crystal  space group  case  method  result
Pd2Si  P31m  -  r²SCAN  lattice constant a 6.458 Å; lattice constant c 3.517 Å
TiPt4Se5Te5  P3m1  S substituting for Te (site 2 of 5), 1 in 15  r2SCAN+D3(BJ)  lattice constant a 3.834 Å; lattice constant c 27.64 Å; mean distance from the doped site to its 3 nearest neighbours 2.419 Å; change in volume per atom -1.055 %